Simulation summary

Compound	Case	Functional	Remark	Favored charge state at EF = EV of monoclinic HfO2 [e]	Stable charge state at EF = E_CBM of monoclinic HfO2 [e]
O vacancy near the interface of monoclinic-phase HfO2(001) on an amorphous SiO2 layer	site bonded to 4 Hf atoms, 2.5 Å on the monoclinic HfO2 side of interface 1	r2SCAN	one site in one model; shallow levels aren't counted	2	-1